Simulation summary

Within PBEsol+DMFT at 600 K with U = 6.1 eV, iron dibromide (FeBr₂) in No. 12 (u: 6.1, double counting: following, kelvin: 600) is found to have a smaller of the magnetic-ion shares of the valence and conduction band edge states in DMFT, taken as 0 when no gap exists or a wide band sets it of 93 %.
Ir₂Pt₇B in No. 160 was studied in DFT (r2SCAN), where its formation enthalpy equals -0.06 eV/atom.
Within DFT (r2SCAN), Ta₂FePtSn₂ in No. 160 (spin polarization neglected) is found to have a ρ_calc of 12.52 g/cm^3 and an atomization energy per atom of 5.78 eV/atom.
Within r2SCAN+rVV10, CsInTe₂ in No. 15 is found to have a ρ_calc of 4.87 g/cm^3 and an atomization energy per atom of 2.99 eV/atom.